Calculated properties

orthorhombic BaCaGa4 (Immm); r²SCAN; mean Bader charge (Ba) 1.22 e; mean Bader charge (Ca) 1.42 e; mean Bader charge (Ga) -0.66 e